First-principles data

LAK ΔSCF on r2SCAN geometries run on amorphous In-Ga-O with In:Ga = 1:1, defect-free quenched configuration #2 (remark: such values missed their lab check; a learned potential made the glass) finished: change in mean BE(O 1s) − mean BE(In 3d) vs. crystalline In2O3 = 0.09 eV, Δ(ΔBE) vs. crystalline β-Ga2O3 (mean O 1s BE minus mean Ga 2p BE) = -0.34 eV
r²SCAN run on amorphous InGaZnO_x (In/Ga/Zn molar ratio 2/1/1), O atom (bonded to 3 Ga; 2.87 Å from the defect) at interstitial H (charge -1; as a hydroxyl; nearest metals Ga at 2.4 Å, Zn at 2.6 Å, Ga at 2.6 Å, Ga at 2.6 Å and In at 2.9 Å) (remark: such values missed their lab check; a learned potential made the glass; the structure isn't a minimum in HSE06; metals trap two of the electrons, and in HSE06 such forms are almost never as stable as charge +1; includes a lasting rearrangement of the glass) finished: nuclear quadrupole coupling constant C_Q of ¹⁷O = 4.79 MHz, ηQ = 0.53
PBEsol on r2SCAN+rVV10 geometries run on free-standing rutile (P42/mnm) TiO2(100) slab with 6 cation layers, 2×2 cell, with 1 × (O replaced by 2 F) on each face per 54 Å² cell (remark: not checked against measurements) finished: surface energy γ (mean of both faces, relative to the crystal and free HF and H2O at 0 K) = 0.40 J/m², substitution energy per O replaced with 2 F, relative to the clean slab, with HF as reactant and H2O as by-product (negative if exothermic) = -1.404 eV, abs(E_vac(top face) − E_vac(bottom face)) = 0.03 eV
r2SCAN+rVV10 run on 8-formula-unit BaTiO3 perovskite supercell with 6 Zr substituted for Ti, one special quasirandom structure, stress-free, space group P4mm (remark: not checked against measurements; its symmetry isn't settled) finished: oxygen character of the valence-band-edge states = 0.99, Ti contribution to the conduction band minimum = 0.61, Zr contribution to the conduction band minimum = 0.31, O contribution to the conduction band minimum = 0.05
harmonic transition-state theory on optB88-vdW//rev-vdW-DF2 run on dissociation of Ta(NH)Br3* into Ta(NH)Br2* and Br* on N-terminated ε-TaN(10-11) (remark: the same calculation in rev-vdW-DF2 missed its lab check on barriers) finished: log10 k_fwd (s⁻¹) at 200 °C = 11.5, log10 k_fwd (s⁻¹) at 300 °C = 11.6, log10 k_fwd (s⁻¹) at 400 °C = 11.7, log10 of the reverse rate coefficient in s⁻¹ per surface site at 300 °C, for unit coverages of the reacting species = 1.1
scalar-relativistic r2SCAN run on an isolated pair of neutral Na and Hg atoms, lowest electronic state found, positive if the Hg end is positive finished: dipole moment with the atoms 2 Å apart = 0.63 D, dipole moment with the atoms 2.2 Å apart = 0.26 D, dipole moment with the atoms 2.4 Å apart = -0.07 D, dipole moment with the atoms 2.6 Å apart = -0.34 D, dipole moment with the atoms 2.8 Å apart = -0.53 D, dipole moment with the atoms 3 Å apart = -0.68 D
CCSD(T)//PBE0-D3(BJ) run on gas-phase reaction Be(OMe)2 → BeH(OMe) + HCHO (remark: not checked against measurements) finished: enthalpy of reaction at 298 K = 219.2 kJ mol⁻¹
PBE0-D3(BJ)//ωB97X-D3(BJ) run on gas-phase dissociative ionization e⁻ + GeMe2(OMe) → GeMe(OMe)⁺ + CH3 + 2 e⁻ (remark: not checked against measurements) finished: reaction threshold energy from thermochemistry at 0 K = 9.72 eV